Computed values

| Compound | Symmetry | System | Method | Remark | Surface energy γ [J/m²] |
|---|---|---|---|---|---|
| PdRhAs(100) surface | #129 | 9.6 Å film | PET-OMat-S (machine-learned potential) | - | 1.09 |
| TaBa2RbO5(100) surface | #71 | 8.1 Å film | LDA | doubtful: it includes the strain energy of another functional's geometry | 0.84 |
| Al2SrH2(11-20) surface | #164 | 11.3 Å film | vdW-DF-C09 | doubtful: it includes the strain energy of another functional's geometry | 1.35 |
| Ga2AgRh2(100) surface | #127 | 10.6 Å film | PBEsol | - | 1.88 |
| VHf4N4(100) surface | #87 | 13.8 Å film | r2SCAN | - | 2.12 |
| CaNiGa4 | Pmma | (001) surface, 6.8 Å film | PBEsol | - | 0.84 |
| AlCu5Co(100) surface | #107 | 5.2 Å film | r2SCAN | doubtful: the cells may differ in a second way, such as a distortion that only some of them made, so their differences needn't come from the stated change | 1.66 |
| LaScNi2Ga2 | P-3m1 | (10-10) surface, 14.7 Å film | r2SCAN | doubtful: the cells may differ in a second way, such as a distortion that only some of them made, so their differences needn't come from the stated change | 1.58 |